Simulation summary

## Ga2In3Al3P6As2 in P1, no. 1
PBE+D3 results
remark: doubtful: it includes the strain energy of another functional's geometry
formation energy referenced to the Cm phases of In3GaP3As and Al3GaP3As: 2.836 meV atom⁻¹

## GaIn2AlP3As in P1, no. 1
GGA-PBEsol results
formation energy referenced to the Cm phases of In3GaP3As and Al3GaP3As: 6.855 meV atom⁻¹